According to r²SCAN, tantalum digermanide on an aluminum nitride (0001) substrate has an interface energy of 2.44 J/m².

At the a dielectric-dependent hybrid + SOC level, lead hafnate/lead metastannate on a (001) PbHfO₃ substrate (remark: this method failed a lab check: barrier for electrons) shows an electron barrier from the first layer into the second of -0.795 eV.